When InMn2O6Pa (space group R3) is calculated with r²SCAN+U shifted to the HSE06 gap, the direct absorption onset at α = 1 μm⁻¹ is 3.96 eV, the calculated absorption edge offset above Eg is 0.27 eV, the direct absorption onset at α = 10 μm⁻¹ is 4.48 eV, the direct-transition absorption coefficient α(589 nm) is 0.00 per μm and the theoretical maximum power conversion efficiency of a 0.5 μm thick solar cell from direct absorption is 0.1 %.
We ran r2SCAN on Cs3O6PuTl2 (space group C2/m) and found that its effective valence band density of states (300 K) is 2.2e+20 cm⁻³, its ΔE to next VB (same spin) is 0.03 eV and its absolute energy difference between the majority- and minority-spin VBMs is 0.02 eV.
When Ba3SiBr2 (space group C2/m) is calculated with r²SCAN+rVV10, the enthalpy of formation is -1.53 eV atom⁻¹.
We ran r²SCAN+rVV10 on C10H26IKN2O6 (space group P-1) and found that its elastic tensor component C24 is -5.8 GPa, its elastic tensor component C25 is -0.8 GPa, its elastic tensor component C26 is -3.7 GPa, its elastic tensor component C34 is -2.1 GPa, its elastic tensor component C35 is -1.0 GPa and its elastic tensor component C36 is -1.5 GPa.